Computed values

a mean-field microkinetic model on rev-vdW-DF2 (worse than guessing on published processes) run on rhodium thermal ALD on Rh(111), metal precursor [RhCl(CO)₂]2, second reactant NH₃, third reactant H₂, doses: 10 Pa for 2 s then 100 Pa for 10 s then 100 Pa for 10 s, with 5 s purges (remark: this model missed its lab check; the model has no sink for the precursor's carbon, so any that stays limits growth; self-limited growth) finished: net growth per cycle of rhodium at a deposition temperature of 100 °C = 0.18 atoms/nm²